reaction NH3* → NH2* + H* on Ru(0001) precovered with 1.3 dmpd per nm², 1.59 nm² cell, dmpd: 2,4-dimethylpentadienyl by r2SCAN+rVV10//rev-vdW-DF2 (remark: the same calculation in rev-vdW-DF2 missed its lab check on clean surfaces' barriers) => reaction barrier measured from the adsorbed reactant 1.13 eV, E$_{a}$,rev (from separately adsorbed products) 1.52 eV
amorphous In-Ga-Zn-O (In:Ga:Zn = 10:1:1), In atom (bonded to 5 O; 3.65 Å from the defect) at an O vacancy holding one H (charge +1; as H on metal; the missing O was bonded to 3 In; nearest metals In at 2.0 Å, In at 2.3 Å, In at 2.4 Å, In at 3.1 Å and In at 3.6 Å) by r2SCAN (remark: not checked against measurements; a learned potential made the glass; without the cell's charged background, about 0.2 eV higher per unit of positive charge; with the core hole its sign may differ) => ΔE$_{B}$(In 1s, initial state) with respect to the pristine-film In average -0.02 eV, initial-state chemical shift of the In 1s XPS binding energy from the same atom's defect-free value 0.12 eV
GaInO$_{4}$Zn (P2/m), Ga$_{Zn}$-V$_{O}$ complex, with an ordered cation distribution, O site with local environment 3 In + 1 Zn, mean neighbour distance 2.12 Å, net spin moment 1 μB when the charge is +2 and 0 μB when it is +1, in a metastable geometry when it is +1 by DD-r2SCAN + one-dimensional multiphonon theory with HSE06 coupling (remark: one charge is never the lowest (negative U); the pair isn't bound at some charges; one vibration describes it poorly; from an extrapolated curve; near or past the s-wave limit, so it only shows fast capture; such values missed their lab check badly, and real capture can be far faster) => σ$_{n}$ (direct multiphonon, 300 K, q = +2) 4.6e-12 cm²
pristine Cu(111), N atom (bonded to 2 C and Si; one of 3 alike) of intact adsorbed SiH(NMe2)3, coverage 1.14 × 10¹⁴ cm⁻² by PBEsol ΔSCF on r2SCAN+rVV10 geometries (remark: its lab check passed, but had no case like this; the hole is probably overscreened in this small cell) => N 1s binding energy (referenced to the Fermi level, calibrated to one measured line) 398.95 eV
zincblende InP, Sn$_{In}$ defect, q = +1 by r2SCAN => mean Bader charge on 4 P atoms at 2.5 Å from the defect centre -0.82 e, mean Bader charge on 11 In atoms at 4.2 Å from the defect centre 0.82 e
the aqueous cleavage of the Si-N bond of Si(OH)-NH at a corner of the cage Si4(NH)6, whose other corners bear H (a cluster model of silicon nitride) by F⁻, 3 further explicit waters, etchant at 1 mol/L, associative path by ωB97M-V/C-PCM//B3LYP-D4 (remark: this method missed its lab check) => ΔG of the reactant complex vs. separated reactants (25 °C) 14.6 kJ mol⁻¹, free energy of the Si–F bond-forming transition state TS1 relative to the isolated reactants at 25 °C 49.4 kJ mol⁻¹, free-energy difference at 25 °C (first intermediate, an adduct, minus separated reactants) 35.1 kJ mol⁻¹, G$_{rel}$ of the 2nd TS (H transfer, 25 °C, reference: reactants at infinite separation) 59.0 kJ mol⁻¹, ΔG(IM2) relative to isolated reactants (adduct, T = 25 °C) 42.2 kJ mol⁻¹, G(TS3, Si-N breaking) − ΣG(isolated reactants) at 25 °C 47.0 kJ mol⁻¹
amorphous ternary oxide containing gallium and zinc in a mole ratio of 5 to 1, O atom (bonded to 3 Ga; 2.81 Å from the defect) at interstitial H (charge -1; as H on metal; nearest metals Ga at 1.5 Å, Ga at 1.8 Å, Ga at 3.0 Å, Ga at 3.1 Å and Ga at 3.2 Å) by r2SCAN (remark: not checked against measurements; a learned potential made the glass; usually not the lowest form at this charge; without the cell's charged background, about 0.2 eV higher per unit of positive charge; with the core hole its sign may differ) => ΔE$_{B}$(O 1s, initial state) with respect to the pristine-film O average -0.25 eV, initial-state chemical shift of the O 1s XPS binding energy from the same atom's defect-free value 0.02 eV
amorphous ternary oxide containing indium and gallium in a mole ratio of 3 to 1, O atom (bonded to 3 In; 3.03 Å from the defect) at interstitial H (charge -1; as a hydroxyl; nearest metals In at 2.7 Å, In at 2.7 Å, In at 2.7 Å, In at 2.8 Å and In at 2.9 Å) by r2SCAN (remark: such values missed their lab check; a learned potential made the glass; it may ionize in a larger cell; metals trap two of the electrons, and in HSE06 such forms are almost never as stable as charge +1) => ¹⁷O quadrupolar coupling constant C_Q -2.45 MHz, asymmetry parameter η of the electric field gradient tensor 0.81
a shorted capacitor of tetragonal (P4mm) KNbO3 (001) between SrO-ended SrNbO3(001) electrodes, 17 cation planes thick, ending in NbO2, cubic perovskite SrNbO3 strained to fit the film, abrupt single-domain model by TASK on r2SCAN+rVV10 geometries (remark: the same calculation in r2SCAN+rVV10 missed its lab check; sensitive to the k-mesh; carriers spilled into the film in r2SCAN+rVV10, so barriers and fields reflect a pinned band edge, not the interface; rough, as the potential in the film isn't linear; includes any change in the interface's bonding) => change in electron Schottky barrier height on polarization reversal (P away from minus toward the electrode) -0.11 eV
Co in place of Cu at the Σ = 5 (310) symmetric tilt grain boundary (tilt axis [001]) in θ-CuAl$_{2}$, on an Cu site in the boundary plane, one solute per 0.91 nm² by r2SCAN (remark: not checked against measurements) => E$_{seg}$ relative to a substitutional site in bulk CuAl$_{2}$ (negative if bound) -0.02 eV
c-BN, Cu$_{i}$ defect by G₀W₀@r2SCAN + r2SCAN relaxation energies (remark: a lower state may be missing; not converged with the cell's size; less sure for a partly filled d or f shell; the host's gap may be too narrow; not checked against measurements) => (-/+) charge transition level above the VBM 4.45 eV
ZrO$_{2}$:Ge (6.25 cat%) in the monoclinic P21/c phase, in-plane lattice fixed to the polar phase's (111) plane at +2% biaxial strain, most stable orientation of this phase, one Zr$_{30}$Ge$_{2}$O$_{64}$ special quasirandom structure by r2SCAN+rVV10 => mean Z* of Ge 4.50 e, mean Z* of Zr 5.31 e, mean Z* of O -2.63 e
Al substituting for Co at the coincidence interface of Si-terminated CoSi2(111) with two sheets of graphene, area per solute 1.10 nm², commensurate at 3:7 surface cells, twist angle of 10.9°, in-plane strains of 0.1% and 0.1% in the graphene by r2SCAN+rVV10 (remark: the same calculation in r2SCAN missed its lab check; an idealized interface, with no sites tried inside the graphene) => ΔW$_{sep}$ per solute atom (Rice-Wang), solute on the CoSi$_{2}$ fracture surface, negative for embrittlement -0.04 eV, W$_{sep}$(segregated) − W$_{sep}$(clean) per unit area, solute on the CoSi$_{2}$ fracture surface -0.01 J m⁻²
O vacancy in the vicinity of the a-InGaZn$_{4}$O$_{7}$/a-Al$_{2}$O$_{3}$ interface, 1.4 Å into the amorphous InGaZn4O7 from interface 2, total charge 0, reaction: the O vacancy + H2 → 2 H on its cations by r2SCAN (remark: one path at one site in one model; the reactants have a lower arrangement; not checked against measurements) => barrier for the forward reaction 0.53 eV, energy of the final state relative to the initial state -0.69 eV
the aqueous equilibrium [MoOCl(OH)3(H2O)]⁻ ⇌ [MoO2Cl(OH)2]²⁻ + H2O + H⁺ by ωB97M-V/C-PCM//B3LYP-D4 with no outer waters and a literature proton hydration energy (remark: the same calculation in ωB97M-V/SMD missed its lab check) => pKa value at 25 °C 15.2
surface-hydroxylated ($\bar{1}$11)-oriented monoclinic HfO$_{2}$ carrying 2.3 terminally bound and 2.3 bridged OH per nm², reaction SiMe3(NMe2) → SiMe3* + NMe2* (with further changes of bonds; SiMe3(NMe2) = (dimethylamino)trimethylsilane), 10 Pa gas pressure, 1.31 nm² cell by transition-state theory on ωB97M-V//r2SCAN+rVV10 (remark: r2SCAN+rVV10 missed its lab check on sticking probabilities; a lower path may exist; other bonds change too; with estimated vibrations) => base-10 logarithm of the per-site net rate in s⁻¹ at 150 °C, assuming no competing reactions -3.3, base-10 logarithm of the per-site net rate in s⁻¹ at 250 °C, assuming no competing reactions -3.3, base-10 logarithm of the per-site net rate in s⁻¹ at 350 °C, assuming no competing reactions -3.2, base-10 logarithm of the per-site net rate in s⁻¹ at 450 °C, assuming no competing reactions -3.2
gas-phase dissociative electron attachment e⁻ + GaHMeCl → GaMeCl⁻ + H by PBE0-D3(BJ)//ωB97X-D3(BJ) (remark: not checked against measurements) => minimum energy thermochemically required for the reaction at 0 K 1.40 eV
(31$\bar{4}$4) twin-matrix interface in HCP hafnium by r2SCAN (remark: this method missed its lab check) => grain boundary energy per unit area 0.994 J m⁻², ΔV/A 0.11 Å
Ag$_{2}$As$_{2}$Ba (I4/mmm), r²SCAN geometry by r2SCAN => areal ballistic conductance for transport normal to the (001) plane 0.248 ×10¹⁵ S/m², areal ballistic conductance for transport normal to the (100) plane 0.160 ×10¹⁵ S/m², areal ballistic conductance for transport normal to the (110) plane 0.170 ×10¹⁵ S/m², areal ballistic conductance for transport normal to the (101) plane 0.172 ×10¹⁵ S/m², areal ballistic conductance for transport normal to the (111) plane 0.175 ×10¹⁵ S/m²
rearranged form of amorphous Si3N4 with NH2 and NH, after adsorbing 6.9 HCl per nm², removal of one surface atom as SiCl4(g), 1.16 nm² cell by rev-vdW-DF2//r2SCAN+rVV10 (remark: not checked against measurements; a rebuilt layer, which a real surface needn't reach; an upper bound; one patch of a glass that a learned potential made) => removal energy of the most easily removed site found, with surface species providing any ligands 3.86 eV
bare CoSi2(111), ending in a Si-Co-Si trilayer, Al atom (bonded to 3 Cl, and to Co of the surface) of intact adsorbed AlCl3, coverage 0.91 per nm² by r2SCAN ΔSCF on r2SCAN+rVV10 geometries (remark: its lab check passed, but had no case like this; its calibration, in a metal, may not carry over) => Al 2p3/2 binding energy (referenced to the Fermi level, calibrated to one measured line) 74.14 eV
InH(NH$_{2}$)$_{2}$⁻(g) → InH(NH$_{2}$)⁻(g) + NH$_{2}$(g) by ωB97M-V//ωB97X-D3(BJ) (remark: not checked against measurements; a structure keeps a stray imaginary mode) => ΔE of dissociation at 0 K 1.96 eV
fourth transition state in the aqueous oxidation of the Ge-Si bond of GeH2(SiH3)-SiH3 (a cluster model of SiGe) by H2O2 with F⁻, 3 further explicit waters, etchant at 1 mol/L, its parts already together, multistep oxidation; at this point: Ge-O forms, O-O breaks and H transfer by B3LYP-D4/C-PCM => internuclear distance of the scissile Ge–Si bond to the leaving group 5.267 Å, magnitude of the unstable-mode frequency 519 1/cm, Ge-O distance (forming bond) 2.758 Å, attack angle relative to the bond to the leaving group 48 deg
am-In$_{2}$O$_{3}$, In atom (bonded to 6 O; 3.67 Å from the defect) at interstitial H (charge -1; as a hydroxyl; nearest metals In at 2.6 Å, In at 2.7 Å, In at 2.8 Å, In at 2.9 Å and In at 3.0 Å) by r2SCAN (remark: such values missed their lab check, which had only other elements; a learned potential made the glass; metals trap two of the electrons, and in HSE06 such forms are almost never as stable as charge +1; includes a lasting rearrangement of the glass; the sign means little, as η is near 1) => indium-115 quadrupolar coupling C_Q -97 MHz, asymmetry parameter η of the electric field gradient tensor 0.97
structurally amorphous HfSi, liquid-quenched, without atomic vibrations by r2SCAN + Kubo-Greenwood on PBEsol geometries (remark: this method missed its lab check on glasses; a learned potential made the glass) => residual resistivity 198 micro-ohm cm
Si dangling bond (backed by two Si and one O) with P in place of the Si near the interface of Al2O3 on Si(001), 0.6 Å into the silicon from its lower (001) interface with Al$_{2}$O$_{3}$ (interface 2) by TASK (remark: one site in one model; the same calculation in HSE06 missed its lab check) => E$_{t}$ − E$_{v}$ (-1/-2), Si 0.62 eV
aqueous cleavage of the Si-O bond of Si(CH3)-O at a corner of the cage Si4O6, whose other corners bear H (a cluster model of a low-k organosilicate) by water (helped by H3PO4), direct mechanism with no adduct intermediate, 3 additional explicit waters, etchant concentration 1 mol/L by B3LYP-D4/C-PCM (remark: this method missed its lab check) => increase in Gibbs energy at 25 °C across the pair of points setting the barrier in ωB97M-V 64.3 kJ mol⁻¹
W (Im-3m), interstitial He at the coherent twin boundary on (112) by RPBE on r2SCAN geometries (remark: not checked against measurements; may not be converged with the cell's size) => segregation energy at the lowest-energy site in the fault (negative = bound) -1.141 eV
the gas-phase oxidative addition RhCl(CO) + CH3CH2I → Rh(C2H5)ClI(CO) by ωB97X-D3(BJ) => Hirshfeld charge of Rh in the first reactant 0.40 e, second reactant's reacting C–I bond length 2.13 Å, BO_Mayer(C–I) of the reacting bond in reactant 2 1.03, reaction-site C charge in the second reactant from Hirshfeld population analysis -0.08 e
gas-phase reaction PH2(OH) → PH + H2O by ωB97M(2)//PBE0-D3(BJ) (remark: not checked against measurements; the products need a change of spin) => ΔH‡ (298 K), one step 273.2 kJ mol⁻¹
gaseous disilane (Si2H6), Si atom (bonded to 3 H and Si; one of 2 alike), isolated molecule by PBEsol ΔSCF on r2SCAN+rVV10 geometries => Si 2p3/2 binding energy (referenced to the vacuum level, calibrated to one measured line) 106.62 eV, Si 2p3/2 BE shift from Si with 4 bonded H neighbors in SiH$_{4}$ vapor -0.48 eV
pristine Mo(110), surface Mo atom (bonded to 10 Mo, and to Cl and Si of the adsorbate; 0.1 Å above the adsorbate-free surface's top heavy atom; one of 5 alike) beside reacted Si2Cl6 (split into 2 × ClSi (on Mo) and 4 × Cl (on Mo)), coverage 0.89 × 10¹⁴ cm⁻² by RPBE ΔSCF on r2SCAN+rVV10 geometries (remark: its lab check passed, but had no case like this; other products may be lower) => Mo 3d5/2 binding energy (referenced to the Fermi level, calibrated to one measured line) 227.84 eV, E$_{B}$(Mo 3d5/2) − E$_{B}$(substrate Mo 3d5/2) -0.06 eV